crystal  case  method  remark  sum of the lowest formation energy and the long-range migration barrier, charge +1 [eV]
hydrogen interstitial in melt-quenched amorphous InGaZnO$_{4}$ (270 K/ps)  realization no. 4 of the 168-atom cell, electron chemical potential at the CBM, atomic reference ½H$_{2}$  HSE06  a learned potential made the glass; the activation energy is too high, to judge by measurements; the highest saddle's energy is only estimated  0.22